First-principles data

| Compound | Space group | System | Method | Remark | Result |
|---|---|---|---|---|---|
| a-Al<sub>2</sub>O<sub>3</sub>/a-In<sub>3</sub>GaZn<sub>2</sub>O<sub>8</sub> interface with a nearby oxygen vacancy | - | within a-Al<sub>2</sub>O<sub>3</sub>, 5.2 Å beyond interface 2, first shell of 3 Al | r²SCAN | one site in one model; shallow levels aren't counted; the defect moves or rebonds away from this site; a lower structure may be missing | stable charge across the gap of amorphous In3GaZn2O8 2 e |
| amorphous oxide of In and Ga in the atomic ratio 1:5 | - | O atom (bonded to 3 Ga; 3.33 Å from the defect) at interstitial H (charge +1; as a hydroxyl; nearest metals Ga at 2.3 Å, Ga at 2.4 Å, Ga at 2.5 Å, Ga at 2.8 Å and Ga at 3.4 Å) | LAK on r2SCAN geometries | such values missed their lab check; a learned potential made the glass; includes a lasting rearrangement of the glass | quadrupole coupling C_Q of ¹⁷O 4.88 MHz |
| bare Co(0001) | - | band of the scissor of CH2 bonded to C and S (one mode per cell) at the reacting site after the step EtSH → SEt* + H* (EtSH dissociates at a bond to H), 0.8 nm² cell | rev-vdW-DF2 | not checked against measurements; the product may have lower forms | infrared intensity (per cell, field normal to the surface) 1.0 km/mol |
| gas-phase reaction Ni(Me-amd)2 → Ni(CH3NCNCH3)(Me-amd) + CH3 | - | Me-amd: N,N'-dimethylacetamidinate | a collision-limit estimate on r2SCAN-D4//PBE0-D3(BJ) with Lindemann falloff | not checked against measurements | log10 of an upper bound on the rate constant in s⁻¹ (300 °C, in 100 Pa of N2) -7.1 |
| Br-exchanged hydroxylated wurtzite ZnO(0001) (initially 5.6 bridging OH per nm², 1.8 OH per nm² converted to Br) | - | 1.08 nm² supercell | RPBE//r2SCAN+rVV10 | a rebuilt layer, which a real surface needn't reach; the polar slab has an unscreened field | shift of the vacuum level from the unmodified surface (against the potential deep in the slab) 1.41 eV |
| bare (111) face of copper | - | inhibitor layer of benzoic acid (bound by PhCOOH → C7H5O2* + ½ H2), surface cell area 1.48 nm² | RPBE//r2SCAN+rVV10 | r2SCAN+rVV10 missed its lab check on layers' densities and losses | reaction energy per added molecule (from 4 to 4.7 per nm²) 1.41 eV; reaction energy per added molecule (from 4.7 to 5.4 per nm²) 3.64 eV; reaction energy per added molecule (from 5.4 to 6.1 per nm²) 6.87 eV |
| gaseous SnCl3(O2CH)⁺ | - | doublet, rearranged, cation of: trichloro(formato)tin | ωB97X-D3(BJ) | - | shortest Sn-Cl distance 2.230 Å; shortest Sn-O distance 2.061 Å |
| AlN(10-10) surface with each top-layer Al capped by one NH<sub>2</sub> and each top-layer N by one H | - | band of the bend of NH bonded to three Al (2 modes per cell) at the reacting site after the step N-H* + Hf(NEtMe)4 → N-Hf(NEtMe)3* + HNEtMe, 0.9 nm² surface cell | r2SCAN+rVV10 | noisy force constants; the product may have lower forms | harmonic wavenumber (intensity-weighted mean) 1045 cm-1; harmonic wavenumber with D in place of H 797 cm-1 |
| beta-MoSi<sub>2</sub> | - | Cu interstitial, μ<sub>i</sub> = μ<sub>i</sub>(pure element) for every species | HSE | an unsure finite-size correction; a lower state may be missing; not checked against measurements | formation energy with Fermi level in mid gap 4.11 eV; most stable charge with Fermi level in mid gap 1 e; formation energy with Fermi level at valence band top (charge +1) 3.84 eV; formation energy with Fermi level at valence band top (charge 0) 4.36 eV |
| α-AlF<sub>3</sub>(01-12) with one extra AlF<sub>3</sub> formula unit | - | ligand transfer F* + Si(CH3)4 → CH3* + SiF(CH3)3, which hands CH3 to the added Al atom (originally bonded to 5 F), 1.92 nm² supercell | r2SCAN+rVV10 | the product has a lower form | length of the new C-Al bond in the product 1.91 Å |
| 4H-SiC | - | vanadium replacing C, 4H structure, k-site C replaced by V at 1x10^20 cm^-3, charge-neutral, spin state 2S = 3, relaxed to an off-site interstitial-plus-vacancy-type configuration, average over all directions | PBEsol (partly with r2SCAN force constants) + T-matrix and Boltzmann transport | the same calculation in r2SCAN missed its lab check; leaves out scattering by the defect's spin or reorientation; from a small supercell, whose images affect the defect strongly | reduction of the lattice thermal conductivity at 300 K 64 %; added thermal resistivity at 300 K 4.1 m K/kW |
| hydrogen interstitial defect in amorphous In-Ga-Zn oxide of metal composition In:Ga:Zn = 4:2:3 | - | electron chemical potential at the CBM, ½H<sub>2</sub> as the reservoir | r²SCAN | a learned potential made the glass; not checked against measurements | standard deviation over samples of the formation energy at the most stable site (charge +1) 0.09 eV; standard deviation over samples of the formation energy at the most stable site (charge -1, counting only the hydride at -1) 0.37 eV |
| indium gallium zinc oxide (InGaZnO<sub>4</sub>) | P2/m, No. 10 | pair made of Mg replacing Zn and Zn on the Ga site, Ga and Zn ordered in rows, charge 0, spin 1/2, about C1 symmetry, nucleus: Zn with 4 O at 1.94 to 1.99 Å, part of the defect, 2.54 Å from the atom with the most spin | HSE | the isotropic part lacks core polarization | principal ⁶⁷Zn hyperfine value (smallest in size) -14.9 MHz; principal ⁶⁷Zn hyperfine value (middle in size) -20.9 MHz; principal ⁶⁷Zn hyperfine value (largest in size) -21.2 MHz |
| silicon (100)-(2×1) with a single hydrogen on each dimer atom | - | etch step (*Si)2(*SiH)SiH + H2O2(g) → (*Si)2SiH(OH) + *SiH(OH) (H2O2 breaking the Si-Si dimer bond), 1.18 nm² supercell | RPBE//r2SCAN+rVV10 | not checked against measurements; other bonds change too | reaction energy (from the separated reactants to the product) -4.02 eV |
| monoclinic HfO<sub>2</sub> | P2<sub>1</sub>/c, No. 14 | Cu replacing Hf, charge -1, spin 1, about C1 symmetry, nucleus: O with 1 Cu at 1.92 Å and 2 Hf at 2.03 to 2.10 Å, 1.92 Å from the atom with the most spin, mean of 2 alike | DD-PBE0 on HSE06 geometries | the ground state is unsure | isotropic ¹⁷O hyperfine coupling a -33.4 MHz; axial ¹⁷O hyperfine coupling b (A∥ = a + 2b) -14.6 MHz; quadrupole coupling eQVzz/h of ¹⁷O -4.84 MHz; net spin on the atom (in its Voronoi cell) 0.176 electrons |
| isolated neutral Co–Se atom pair | - | lowest-lying state found, unrestricted orbitals | scalar-relativistic r2SCAN | - | expectation value of S² (0.6 Å apart) 0.76; expectation value of S² (0.7 Å apart) 0.76; expectation value of S² (0.8 Å apart) 0.76; expectation value of S² (0.9 Å apart) 0.79; expectation value of S² (1 Å apart) 3.75; expectation value of S² (1.1 Å apart) 3.76 |
| beta-Ga<sub>2</sub>O<sub>3</sub> | C2/m, No. 12 | pair made of Be replacing Ga and Zn replacing Ga, charge -1, at a 4-fold site of Ga and a 6-fold site of Ga, C1 symmetry, atom: the defect's Be, with 4 O as neighbours | r²SCAN | - | single-atom (Einstein) wavenumber (stiffest axis, with all other atoms held) 690 cm-1; single-atom (Einstein) wavenumber (middle axis, with all other atoms held) 595 cm-1; single-atom (Einstein) wavenumber (softest axis, with all other atoms held) 462 cm-1 |
| gas-phase ligand exchange SiH2Cl2 + Al(N(CH3)2)3 → SiH2ClN(CH3)2 + Al(N(CH3)2)2Cl | - | - | ωB97X-D3(BJ) | - | reaction entropy at 298 K and 1 bar 21.4 J/(mol K); zero-point contribution to the reaction enthalpy 2.5 kJ/mol |
| HfCl<sub>4</sub> on the bare TiC(100) surface | - | molecular adsorption, coverage 0.82 nm⁻² | r2SCAN+rVV10 | this method missed its lab check | adsorption energy (negative if bound) -2.83 eV |
| tantalum nitride (TaN) | Fm-3m, No. 225 | random substitution of nitrogen by oxygen, defect-to-lattice-site ratio 2.9:100, corresponding to 6% of the nitrogen positions | r2SCAN on PBEsol geometries | the perfect host distorts too | rough share of the projected density of states at the Fermi level (on Ta) 88 %; rough share of the projected density of states at the Fermi level (on N) 12 %; rough share of the projected density of states at the Fermi level (on O) 1 % |
| Fe in place of Ti paired with a vacancy of O at the head-to-tail 90° domain wall on (101) in tetragonal PbTiO3 | - | charge +1, defect at (0.5, 0.5, 0.5) and (0.5, 0.5, 1) of the non-polar parent's cell, one defect per 89 Å² of wall | PBEsol on r2SCAN+rVV10 geometries | not checked against measurements; a lower bound | barrier for the same area of wall without the defect 0.047 eV |
| one Pd atom on free-standing monolayer h-BN with a 21.8° tilt boundary of pentagons and heptagons, with B-B bonds | - | where it lands from above | r2SCAN+rVV10 | this method missed its lab check | height above the sheet's mid-plane 2.15 Å |
| gaseous ZrMe3 | - | name: trimethylzirconium | CCSD(T)//ωB97X-D3(BJ) | not checked against measurements | vertical ionization energy 6.56 eV; adiabatic ionization energy 6.34 eV; vertical electron affinity 0.54 eV; adiabatic electron affinity 0.68 eV; anion vertical detachment energy 0.67 eV |
| unimolecular decomposition CuHF⁻ → H + CuF⁻ in vacuum | - | - | ωB97M-V//ωB97X-D3(BJ) | not checked against measurements | dissociation energy at 0 K 3.66 eV |